Calculated properties

Q: What does r2SCAN give for an O atom (bonded to 1 Ga and 3 Zn; 3.36 Å from the defect) at interstitial H (charge -1; as H on metal; nearest metals Zn at 1.7 Å, Zn at 1.8 Å, Zn at 2.2 Å, Zn at 2.7 Å and Zn at 2.9 Å) in amorphous In-Ga-Zn-O (In:Ga:Zn = 1:1:4) (remark: not checked against measurements; a learned potential made the glass; usually not the lowest form at this charge; without the cell's charged background, about 0.2 eV higher per unit of positive charge; with the core hole its sign may differ)?
A: The O 1s binding energy shift in the initial-state approximation, relative to the O mean in the pristine film is 0.15 eV and the O 1s binding energy shift in the initial-state approximation, relative to the same atom without the defect is 0.23 eV.

Q: What does HSE06 ΔSCF on r2SCAN+rVV10 geometries give for an O atom (in CO2; bonded to C; accepting 2 H bonds from O) of reacted CO2 (turned into CHO3 (with OH from the slab, on Al)) on amorphous Al2O3 with 7.2 OH groups/nm² (θ = 0.90 nm⁻²) (remark: one small patch, and a learned potential made the glass; the surface is metastable, as it has a lower form; other products may be lower)?
A: The BE(O 1s) relative to E_vac of the surface prior to adsorption (single-line experimental calibration) is 537.30 eV and the oxygen 1s core-electron binding energy shift (ΔCEBE) from the same level in the substrate is 1.31 eV.

Q: What does ωB97M(2)//PBE0-D3(BJ) give for the gas-phase reaction GaMe2(hfac) → GaMe2 + hfac (hfac: hexafluoroacetylacetonato) (remark: not checked against measurements)?
A: The bond dissociation enthalpy, ΔH_298 is 482.8 kJ mol⁻¹.

Q: What does r2SCAN+rVV10 on rev-vdW-DF2 geometries give for an ordered monolayer of the thiol C8H18S (R-SH → RS* + ½ H2, R = octyl) on clean Cu(100) single-crystal surface (grafting density 4.51 molecules/nm², 2 per simulation cell) (remark: not checked against measurements)?
A: The WF of the uncoated surface is 4.65 eV.

Q: What does B2GP-PLYP-D3(BJ)//ωB97X-D3(BJ) give for gaseous Ta(NEt2)2 (name: bis(diethylamido)tantalum)?
A: The electronic energy of the quartet relative to the doublet is 0.33 eV.

Task: estimate the ωB97M-V//ωB97X-D3(BJ) result for the gas-phase dissociation InMe(OSiMe3)⁺ → In(OSiMe3) + CH3⁺ (remark: not checked against measurements).
Answer: fragmentation energy at 0 K 3.92 eV

Q: What does r2SCAN+rVV10 give for Ta(NtBu)(NEt2)3 adsorbed on bare Si(100), with buckled dimers (p(2×2)) (undissociated, 0.42 molecules/nm²) (remark: at best metastable, as a reacted form is lower in r2SCAN+rVV10)?
A: The shortest adsorbate–surface Ta–Si distance is 2.92 Å, the shortest adsorbate–surface N–Si distance is 1.88 Å, the largest change in Ta-N bond length on adsorption is 0.351 Å, the largest change in C-N bond length on adsorption is 0.052 Å and the largest change in carbon-carbon bond length on adsorption is -0.010 Å.

Task: estimate the binary-encounter-Bethe (BEB) theory on Hartree-Fock orbitals with an ωB97M-V threshold result for gaseous TeMe(NHMe) (name: methyl(methylamido)tellurium) (remark: not checked against measurements).
Answer: total cross section for ionization by electron impact at 8 eV 0.00687 Å², total cross section for ionization by electron impact at 10 eV 0.740 Å², total cross section for ionization by electron impact at 12 eV 1.72 Å², total cross section for ionization by electron impact at 15 eV 3.25 Å², total cross section for ionization by electron impact at 20 eV 6.11 Å² and total cross section for ionization by electron impact at 30 eV 10.0 Å²

Q: What does HSE06 on r2SCAN geometries give for an In atom (with a share of the trapped electrons; neighbours O at 2.16, 2.23, 2.37 and 2.38 Å; nearest metal In at 2.97 Å; 3.39 Å from the defect) at interstitial H (charge -1; as a hydroxyl; nearest metals In at 2.4 Å, Zn at 2.6 Å, In at 2.8 Å, In at 2.8 Å and In at 3.1 Å) in amorphous In-Ga-Zn oxide (In:Ga:Zn = 4:1:1) (remark: such values missed their lab check, which had only other elements; a learned potential made the glass; metals trap two of the electrons, and in HSE06 such forms are almost never as stable as charge +1; includes a lasting rearrangement of the glass; the sign means little, as η is near 1)?
A: The C_Q(¹¹⁵In) is -238 MHz and the quadrupolar asymmetry parameter η_Q is 0.96.

Q: What does optB88-vdW//r2SCAN+rVV10 give for the reaction O-H* + HfCp(NMe2)3 → O-Hf(C5H5)(NMe2)2* + HNMe2 (HfCp(NMe2)3 = (cyclopentadienyl)tris(dimethylamido)hafnium) at a full inhibitor layer of trimethoxy(phenyl)silane (bound by SiPh(OMe)3 + H* → SiC8H11O2* + CH4O; 2.1 per nm²), less one molecule per cell, on amorphous SiO2 with 4.1 OH/nm² (surface cell area 1.45 nm²) (remark: not checked against measurements; one patch of a glass that a learned potential made; the reference layer relaxed to a lower form; the slab has a lower form)?
A: The transition-state energy relative to the separated reactants is -1.15 eV, the transition-state energy relative to the adsorbed state is 0.31 eV, the inhibitor-induced shift in transition-state energy (inhibited minus uninhibited surface, each at its best site) is 0.75 eV, the E(adsorbed products) − E(separated reactants) is -1.93 eV and the reaction energy from the separated reactants to the separated products is -1.66 eV.

Q: What does CCSD(T)//ωB97X-D3(BJ) give for the gas-phase dissociative electron attachment e⁻ + WOI2 → WOI⁻ + I (remark: not checked against measurements; some of this molecule's thresholds have a large triples correction; a ground state's spin is unsure)?
A: The thermochemical threshold at 0 K is 1.35 eV.

Task: estimate the r2SCAN ΔSCF on r2SCAN+rVV10 geometries result for a surface Mo atom (bonded to 10 Mo, and to S of the adsorbate; 0.1 Å above the adsorbate-free surface's top heavy atom; one of 2 alike) beside intact adsorbed HexSH on uncovered (110) face of molybdenum (θ = 0.89 nm⁻²) (remark: its lab check passed, but had no case like this; at best metastable, as a reacted form is lower).
Answer: Mo 3d5/2 BE (vs. E_F, one-point calibration to experiment) 227.72 eV, molybdenum 3d5/2 core-electron binding energy shift (ΔCEBE) from the same level in the substrate -0.18 eV, initial-state term of ΔE_B(Mo 3d5/2) relative to the substrate line -0.07 eV and core-hole screening contribution to the Mo 3d5/2 BE shift relative to the substrate signal -0.11 eV

Q: What does PBE0-D3(BJ)/SMD//B3LYP-D4 with 12 explicit outer waters give for the reaction [VOF2(H2O)3] + F⁻ ⇌ [VOF3(H2O)]⁻ + 2 H2O in aqueous solution (remark: the same calculation in ωB97M-V/SMD missed its lab check; the method's mean absolute error on like measurements is 2.2 log units)?
A: The log₁₀ K_bind (25 °C) is 2.7.

Task: estimate the PBE0-D3(BJ) result for the gas-phase reaction Sb(NiPr2)3 → Sb(NiPr2)2 + NiPr2 (remark: not checked against measurements).
Answer: bond dissociation enthalpy, ΔH_298 187.8 kJ mol⁻¹ and reaction entropy change at 298 K, 1 bar 233 J/(mol K)

Q: What does HSE06 + transition-state theory with a kT/h prefactor give for a C dangling bond back-bonded to three Si atoms near the interface of SiO2 on the polar faces of 4H-SiC (model 3) (0.8 Å into the 4H-SiC from interface 2, the C face, (000-1), of 4H-SiC against SiO2, total charge +1, reaction: C-H → bare C + H in a nearby bond) (remark: one path at one site in one model; the bonds that change differ from those named; this method missed its lab check)?
A: The log10 of the backward rate constant in s⁻¹, including ZPE correction, at 125 °C is 3.8 and the log10 of the backward rate constant in s⁻¹, including ZPE correction, at 400 °C is 7.8.

Task: estimate the ωB97M-V//ωB97X-D3(BJ) result for the gas-phase dissociation ZrF(OH)3⁺ → Zr(OH)3 + F⁺ (remark: not checked against measurements).
Answer: fragmentation energy at 0 K 13.33 eV

Task: estimate the ωB97M-V//r2SCAN+rVV10 result for the reaction Ni* + 2 F* + Hhfac(g) → Ni vacancy + NiF(hfac)(g) + HF(g) at a top Ni atom (originally bonded to 5 F) on NiF2(110) (1.20 nm² cell) (remark: r2SCAN+rVV10 missed its lab check on which materials etch).
Answer: ΔE_overall per atom removed 4.85 eV

Q: What does r2SCAN+rVV10 give for Cd-doped m-ZrO2 (P21/c), 6.25 cat% Cd, with 3.12% compensating O vacancies (stress-free, Zr30Cd2O62 SQS supercell, one configuration)?
A: The mass density ρ is 5.805 g/cm^3 and the effective polar phonon wavenumber is 343 1/cm.

Task: estimate the r2SCAN result for Co_Ni in MnP-type NiSi (remark: not checked against measurements).
Answer: defect relaxation volume -0.9 Å3, dE_f/dε for biaxial strain in the (001) plane, tension positive 36 meV/% and formation energy change per unit tensile strain under [100] uniaxial stress 4 meV/%

Q: What does harmonic transition-state theory on rev-vdW-DF2 give for the decomposition of adsorbed Al(CH3CH(CH2)CH3)2F to adsorbed Al(CH3CH(CH2)CH3)2 and adsorbed F on RhAl(110) terminated by both Al and Rh (remark: this method missed its lab check on barriers)?
A: The decadic logarithm of the forward rate coefficient in s⁻¹ at 200 °C is 4.3, the decadic logarithm of the forward rate coefficient in s⁻¹ at 300 °C is 5.9, the decadic logarithm of the forward rate coefficient in s⁻¹ at 400 °C is 7.1, the log10 of the backward rate constant in site⁻¹ s⁻¹ at 300 °C and unit coverages is 9.8 and the common logarithm of the reaction probability per molecule striking the surface from the gas at 300 °C is 0.0.

Task: estimate the ωB97M-V//ωB97X-D3(BJ) result for gaseous ScCl2(AsH3) (name: (arsine)dichloroscandium) (remark: not checked against measurements).
Answer: adiabatic ionisation potential (AIP) 6.39 eV

Task: estimate the scalar-relativistic r2SCAN result for an isolated pair of neutral Cr and Mn atoms (lowest electronic state found, relative to the separate atoms) (remark: not checked against measurements).
Answer: two-body interaction energy at 1.8 Å separation 0.492 eV, two-body interaction energy at 2 Å separation -0.179 eV and two-body interaction energy at 2.2 Å separation -0.567 eV

Task: estimate the r2SCAN result for an O atom (bonded to 3 In and 1 Zn; 3.76 Å from the defect) at an O vacancy holding two H (charge +2; as one H on metal and a hydroxyl; the missing O was bonded to 2 In and 1 Ga; nearest metals In at 2.1 Å, In at 2.4 Å, Ga at 2.4 Å, Ga at 3.2 Å and Zn at 3.5 Å) in amorphous In-Ga-Zn oxide (In:Ga:Zn = 3:1:2) (remark: such values missed their lab check; a learned potential made the glass).
Answer: C_Q (e²qQ/h) of ¹⁷O -1.43 MHz and quadrupolar asymmetry parameter η_Q 0.62

Q: What does ωB97M-V//ωB97X-D3(BJ) give for the gas-phase dissociative electron attachment e⁻ + Hdmap → dmap + H⁻ (parent molecule: 1-dimethylamino-2-propanol, dmap: 1-dimethylamino-2-propoxyl radical) (remark: not checked against measurements)?
A: The thermochemical threshold at 0 K is 3.67 eV.